LAK on r2SCAN geometries run on amorphous Ga-Zn-O with Ga:Zn = 1:2, O atom (bonded to 4 Zn at 1.95 to 1.99 Å), pristine, quenched model 2 (remark: such values missed their lab check; a learned potential made the glass) finished: ¹⁷O quadrupole coupling constant (C_Q) = 1.67 MHz
r2SCAN meta-GGA run on amorphous In-Zn-O with In:Zn = 5:1, O atom (bonded to 3 In; 2.99 Å from the defect) at interstitial H (charge -1; as H on metal; nearest metals In at 1.9 Å, In at 1.9 Å, Zn at 2.8 Å, Zn at 2.9 Å and In at 3.1 Å) (remark: such values missed their lab check; a learned potential made the glass; usually not the lowest form at this charge; includes a lasting rearrangement of the glass) finished: ¹⁷O quadrupole coupling constant (C_Q) = 5.64 MHz, quadrupolar asymmetry parameter ηQ = 0.51